Simulation summary

According to DFT-PBEsol, AuBiS2 [#38] has a density of 9.177 g/cm³, a mean distance to the nearest neighbour of 2.656 Å, a lattice constant a of 3.732 Å, a lattice constant b of 3.708 Å, a lattice constant c of 12.29 Å and a mean distance from the Au site to its 5 nearest neighbours of 2.623 Å.
At the PET-OMat-S (machine-learned potential) level, GaInN2 [#166] (remark: without LO-TO splitting) shows a highest zone-center phonon of 530 cm⁻¹.
At the DFT-PBEsol level, CsCl-type LiAg [Pm-3m] shows a density of 6.397 g/cm³, a mean distance to the nearest neighbour of 2.685 Å, a lattice constant a of 3.100 Å and a mean distance from the Ag site to its 8 nearest neighbours of 2.685 Å. When LiAg (Pm-3m) is measured, the density is 5.99 g/cm³ (CsCl type) and a = 3.17 Å (β, CsCl type, 298 K).
At the PBE+D3(BJ) level, WNb3S8 [#187] (+1% (0001) biaxial strain) (remark: doubtful) shows a density of states within about 0.4 eV of the Fermi level of 0.519 states/eV per atom.